Simulation summary

With r²SCAN, we obtain for Cs2LiGaF6 (space group P-3m1) a magnitude of the Li quadrupole coupling constant of 0.107 MHz, a position of the highest-frequency peak in the lithium NQR spectrum of 0.054 MHz, a gallium electric field gradient (V_zz) of -1.90 ×10²¹ V/m², a η of the EFG at Ga of 0.00, a magnitude of the Ga quadrupole coupling constant of 7.86 MHz and a position of the highest-frequency peak in the gallium NQR spectrum of 3.93 MHz.

With r²SCAN, we obtain for tetragonal AuGe2Pd7 (space group I4/mmm, No. 139) a nearest-neighbour Pd–Ge distance of 2.46 Å, a nearest-neighbour Pd–Au distance of 2.84 Å and a minimum Pd–Pd interatomic distance of 2.84 Å.

Calculations on rhombohedral Ca5Mg2 (space group R-3m, No. 166) with r²SCAN yield a spectral width of the indefinite-permittivity range of 0.00 eV and an average interband ε₂ between 800 and 2500 nm of 27.

Calculations on orthorhombic Ca5Sb2Te2 (space group Cmce, No. 64) with HSE06 yield a theoretical energy band gap of 1.25 eV.

With r²SCAN, we obtain for orthorhombic Cu2Ga3Sc (space group Immm, No. 71) a mean Bader charge on scandium atoms of 1.55 e, a mean Bader charge on copper atoms of -0.61 e and a mean Bader charge on gallium atoms of -0.11 e.

With r²SCAN, we obtain for triclinic MoV3W6 (space group P-1, No. 2) an average volume per atom of 15.1 Å³ per atom.

With r²SCAN, we obtain for monoclinic PdS8Ti4 (space group C2/m, No. 12) a bare plasma frequency ω_pl of 1.67 eV, a r.m.s. Fermi speed of 3.16 ×10⁵ m/s, a product of resistivity and mean free path of 59.5 ×10⁻¹⁶ Ω m², a lowest plasma frequency ω_p of 1.27 eV, a maximum plasma frequency of 2.07 eV and a resistivity × MFP along the best axis of 40.2 ×10⁻¹⁶ Ω m².

With r2SCAN+U, we obtain for KNa2CeI6 (space group R3) a conduction-band density-of-states effective mass of 29 m_0, an effective conduction band density of states (300 K) of 3.9e+21 cm⁻³, an energy distance to the next-lowest conduction band with the same spin orientation of 0.00 eV, an energy distance to the bottom of the conduction band of opposite spin of 0.89 eV, a valence band DOS mass of 20 m_0 and an effective valence band density of states (300 K) of 2.2e+21 cm⁻³.

Calculations on cubic Br6Cs2U (space group Fm-3m, No. 225) with r2SCAN+U yield a cesium electric field gradient (V_zz) of 0.20 ×10²¹ V/m², a η of the EFG at Cs of 0.31, a magnitude of the Cs quadrupole coupling constant of 0.017 MHz, a position of the highest-frequency peak in the cesium NQR spectrum of 0.004 MHz, a bromine electric field gradient (V_zz) of 5.67 ×10²¹ V/m² and a η of the EFG at Br of 0.04.

Calculations on triclinic EuNaO9P3 (space group P-1, No. 2) with r²SCAN yield a sodium electric field gradient (V_zz) of 1.04 ×10²¹ V/m², a η of the EFG at Na of 0.75, a magnitude of the Na quadrupole coupling constant of 2.62 MHz, a position of the highest-frequency peak in the sodium NQR spectrum of 1.43 MHz, a europium electric field gradient (V_zz) of 12.6 ×10²¹ V/m² and a η of the EFG at Eu of 0.30.

Calculations on monoclinic Cr5Se4Te4 (space group C2/m, No. 12) with r²SCAN yield a ⟨V_Bader⟩(Cr) of 11.5 Å^3, a ⟨V_Bader⟩(Te) of 33.7 Å^3 and a ⟨V_Bader⟩(Se) of 27.9 Å^3.

Calculations on Rb2LiUTe4 (space group P2/m) with r2SCAN+rVV10 yield an average volume per atom of 36.0 Å³ per atom.

With r²SCAN, we obtain for orthorhombic Pd4SbSn (space group Pnma, No. 62) a partial DOS of Pd 4d states at E_F per eV and Pd atom of 0.16, a partial DOS of Sn 5s states at E_F per eV and Sn atom of 0.054, a partial DOS of Sn 5p states at E_F per eV and Sn atom of 0.27, a partial DOS of Sb 5s states at E_F per eV and Sb atom of 0.049 and a partial DOS of Sb 5p states at E_F per eV and Sb atom of 0.34.

With r²SCAN, we obtain for orthorhombic BaCaPb (space group Pnma, No. 62) an elastic stiffness constant C44 of 24.5 GPa, an elastic stiffness constant C55 of 16.8 GPa and an elastic stiffness constant C66 of 23.1 GPa.

Calculations on monoclinic GaLa3Ni (space group C2/m, No. 12) with r²SCAN yield a formation energy from the elements of -0.38 eV/atom.

Calculations on tetragonal Ga6LaY (space group P4/mmm, No. 123) with r²SCAN yield a bare plasma frequency ω_pl of 6.21 eV, a r.m.s. Fermi speed of 8.02 ×10⁵ m/s, a product of resistivity and mean free path of 11.1 ×10⁻¹⁶ Ω m², a lowest plasma frequency ω_p of 6.17 eV, a maximum plasma frequency of 6.28 eV and a resistivity × MFP along the best axis of 10.9 ×10⁻¹⁶ Ω m².

With r2SCAN+U, we obtain for trigonal Br6CaNpRb (space group P-31c, No. 163) a bromine 4p band centre (filled states only, valence band top at zero) of -2.33 eV.

With r²SCAN, we obtain for SrAl2(PO4)2F2 (space group P212121) a hole effective mass along [100] of 5.2 m_0, an effective mass of holes in the c direction of 12 m_0 and a hole effective mass along the b axis of 26 m_0.

Calculations on Rb2TlTiCl6 (space group Pmmn) with r2SCAN+U+rVV10 yield a nearest-neighbour Ti–Cl distance of 2.41 Å, a nearest-neighbour Tl–Cl distance of 3.04 Å and a nearest-neighbour Rb–Cl distance of 3.29 Å.

With r2SCAN+rVV10, we obtain for tetragonal As2HgSn (space group I-42d, No. 122) an interband imaginary permittivity ε″ at 3 eV of 12 and an interband imaginary permittivity ε″ at 5 eV of 10.

Calculations on tetragonal F6Pb2Zn (space group P42/ncm, No. 138) with r²SCAN yield a theoretical minimum direct band gap with spin-orbit coupling of 4.06 eV.

With r2SCAN+U, we obtain for hexagonal CeCl6U (space group P-6, No. 174) a formation energy from the elements of -2.52 eV/atom.

With r2SCAN+U, we obtain for monoclinic CsMnF4·2H2O (space group C2/c, No. 15) a ratio of bulk to shear moduli (K/G) of 2.37, a v_l of 3.24 km s⁻¹, a shear wave velocity of 1.69 km s⁻¹, a Debye sound velocity v_D of 1.89 km s⁻¹, a Debye temperature θ_D of 240 K and a minimum lattice thermal conductivity κ_min of 0.67 W/m·K.

With r²SCAN, we obtain for trigonal KMo2O8Tl3 (space group P-3m1, No. 164) a formation energy from the elements of -1.83 eV/atom.